Calculated properties

At the level of a mean-field microkinetic model on r2SCAN+rVV10//rev-vdW-DF2 (worse than guessing on published processes), thermal ALD of Ru on Ru(10-11) from Ru(tmm)(CO)3, then H2O (doses: 10 Pa for 2 s then 100 Pa for 10 s, with 5 s purges, tmm: trimethylenemethane) (remark: this model missed its lab check; the model has no sink for the precursor's carbon, so any that stays limits growth; self-limited growth) shows a net Ru growth per cycle (400 °C) of 5.5 atoms/nm².